Crystal	Symmetry	System	Functional	Result
Cs2ZrCl4Br2	C2/m	(100) surface, 12.8 Å film	LDA	electron affinity 3.1 eV
CoPt3Cu4	P-1, no. 2	-	WC	density of states within about 0.4 eV of the Fermi level 0.734 states/eV per atom; spin polarisation near the Fermi level -41.96 %; largest spin moment on one atom 1.739 μB
PdAgTl2Cl6	I4/m, no. 87	-	PBEsol	density of states within about 0.4 eV of the Fermi level 0.218 states/eV per atom
CaTi2WO8	C2/m, no. 12	(100)-oriented surface, 3.5 Å thin film	HISS	computed smallest direct gap 2.509 eV
GaAlAsSb	P-4m2	neutral Ga vacancy, 32-atom cell, from the pure elements	PBEsol	formation energy 2.5 eV
ScHfCo2	P4/mmm, no. 123	-	HSE06	density of states within about 0.2 eV of the Fermi level 0.309 states/eV per atom; spin polarisation near the Fermi level 53.56 %; largest spin moment on one atom 1.464 μB
CoPt4	I4/m, no. 87	-	PBEsol	density of states within about 0.2 eV of the Fermi level 1.344 states/eV per atom; spin polarisation near the Fermi level -17.96 %; shear modulus (Hill average) 96.35 GPa; Young's modulus (Hill average) 258.3 GPa; elastic constant C11 378.9 GPa; elastic constant C12 200.9 GPa
SrCa3Mg4	P4/mmm, no. 123	neutral vacant Ca site (site 1 of 3), 32-atom simulation cell	r²SCAN	mean outward shift of the defect site's first shell of neighbours -0.228 Å; largest shift of a host atom 0.229 Å